Computed values

[hybrid DFT (HSE06)] (010)-oriented GaInPAs surface (#25), 10.2 Å film: average nearest-neighbor distance ⟨dNN⟩ = 2.466 Å, slab thickness between the outermost nuclei = 8.613 Å, shortest interatomic contact = 2.340 Å
[DFT (r2SCAN)] (110)-oriented SnCdPb2Te4 surface (#99), 9.5 Å film: average nearest-neighbor distance ⟨dNN⟩ = 3.018 Å, slab thickness between the outermost nuclei = 6.581 Å, shortest interatomic contact = 2.890 Å
[hybrid DFT (HSE06)] (110)-oriented AlGaIn2S6 surface (#15), 8.3 Å film: average nearest-neighbor distance ⟨dNN⟩ = 2.287 Å, slab thickness between the outermost nuclei = 7.564 Å, shortest interatomic contact = 2.191 Å
[hybrid DFT (HSE06)] (101)-oriented Cu2BeI4 surface (#121), 21.0 Å film: average nearest-neighbor distance ⟨dNN⟩ = 2.468 Å, slab thickness between the outermost nuclei = 20.09 Å, shortest interatomic contact = 2.370 Å
[DFT (r2SCAN)] Zr4PtCu (P4/mmm), (110) surface, 4.6 Å film: average nearest-neighbor distance ⟨dNN⟩ = 2.650 Å, slab thickness between the outermost nuclei = 2.284 Å, shortest interatomic contact = 2.616 Å
[DFT (r2SCAN)] (001)-oriented ZnSrSb2 surface (#62), 11.0 Å film: average nearest-neighbor distance ⟨dNN⟩ = 2.934 Å, slab thickness between the outermost nuclei = 9.278 Å, shortest interatomic contact = 2.588 Å
[DFT (r2SCAN)] (111)-oriented vacancy-ordered double perovskite cesium hexabromostannate surface, 6.2 Å film: average nearest-neighbor distance ⟨dNN⟩ = 2.879 Å, slab thickness between the outermost nuclei = 3.036 Å, shortest interatomic contact = 2.633 Å
[hybrid DFT (HSE06)] (010)-oriented CoAgF4 surface (#65), 3.6 Å film (remark: not the ground state): average nearest-neighbor distance ⟨dNN⟩ = 1.997 Å, slab thickness between the outermost nuclei = 2.428 Å, shortest interatomic contact = 1.880 Å
[DFT (PBEsol)] ZrTiMn4, (10-10) film, about 12 Å thick, with Fe for the outermost Mn (remark: doubtful): average nearest-neighbor distance ⟨dNN⟩ = 2.455 Å, thickness excluding van der Waals radii = 11.20 Å, substituent–host NN distance in the slab = 2.365 Å
[hybrid DFT (HSE06)] (100)-oriented Zn3Cd2S2Se3 surface (#44), 4.0 Å film: average nearest-neighbor distance ⟨dNN⟩ = 2.378 Å, slab thickness between the outermost nuclei = 3.085 Å, shortest interatomic contact = 2.247 Å
[DFT (r2SCAN)] TiPdZn2 (F-43m), (110) surface, 8.6 Å film: average nearest-neighbor distance ⟨dNN⟩ = 2.600 Å, slab thickness between the outermost nuclei = 6.728 Å, shortest interatomic contact = 2.549 Å
[DFT (r2SCAN)] PdAuAl4 (P4/mmm), (101) surface, 6.9 Å film: average nearest-neighbor distance ⟨dNN⟩ = 2.507 Å, slab thickness between the outermost nuclei = 4.665 Å, shortest interatomic contact = 2.484 Å
[DFT (r2SCAN)] (100)-oriented CdPb2S3 surface (#71), 6.0 Å film: average nearest-neighbor distance ⟨dNN⟩ = 2.783 Å, slab thickness between the outermost nuclei = 4.068 Å, shortest interatomic contact = 2.674 Å
[r2SCAN+D3(BJ)] InSb5Se4Te5 (Cm), sheet, 1 layer: average nearest-neighbor distance ⟨dNN⟩ = 2.871 Å, thickness excluding van der Waals radii = 7.386 Å, a-axis length = 4.140 Å, unit-cell edge length b = 21.52 Å
[DFT (PBEsol)] (001)-oriented PtSTe surface (#11), 13.4 Å film: average nearest-neighbor distance ⟨dNN⟩ = 2.498 Å, slab thickness between the outermost nuclei = 11.75 Å, shortest interatomic contact = 2.441 Å
[DFT (PBEsol)] (10-10)-oriented CrV2B6 surface (#191), 17.8 Å film: average nearest-neighbor distance ⟨dNN⟩ = 1.886 Å, slab thickness between the outermost nuclei = 16.39 Å, shortest interatomic contact = 1.659 Å
[DFT (r2SCAN)] (110)-oriented InZnRhZr surface (#216), 6.9 Å film: average nearest-neighbor distance ⟨dNN⟩ = 2.685 Å, slab thickness between the outermost nuclei = 5.362 Å, shortest interatomic contact = 2.593 Å
[HSE06+D3] CdAg2P2S6 (#15), ultrathin sheet, 1 layer: average nearest-neighbor distance ⟨dNN⟩ = 2.167 Å, thickness excluding van der Waals radii = 3.523 Å, a-axis length = 6.401 Å
[DFT (r2SCAN)] Cr (Pm-3n), (001) surface, 6.2 Å film: average nearest-neighbor distance ⟨dNN⟩ = 2.295 Å, slab thickness between the outermost nuclei = 4.471 Å
[DFT (r2SCAN)] (010)-oriented AgLa2Si surface (#11), 6.6 Å film: average nearest-neighbor distance ⟨dNN⟩ = 2.979 Å, slab thickness between the outermost nuclei = 4.753 Å, shortest interatomic contact = 2.679 Å
[DFT (r2SCAN)] (100)-oriented Zn2IrMg surface (#139), 5.7 Å film: average nearest-neighbor distance ⟨dNN⟩ = 2.650 Å, slab thickness between the outermost nuclei = 3.899 Å, shortest interatomic contact = 2.613 Å
[hybrid DFT (HSE06)] (110)-oriented CrSr2BaF8 surface (#2), 7.1 Å film: average nearest-neighbor distance ⟨dNN⟩ = 2.227 Å, slab thickness between the outermost nuclei = 6.110 Å, shortest interatomic contact = 1.972 Å
[DFT (r2SCAN)] (100)-oriented SnTiZr surface (#129), 9.9 Å film: average nearest-neighbor distance ⟨dNN⟩ = 2.853 Å, slab thickness between the outermost nuclei = 8.395 Å, shortest interatomic contact = 2.776 Å
[DFT (PBEsol)] rubidium oxide (Rb2O) (#166), (11-20) surface, 6.3 Å film: average nearest-neighbor distance ⟨dNN⟩ = 2.572 Å, slab thickness between the outermost nuclei = 5.910 Å, shortest interatomic contact = 2.525 Å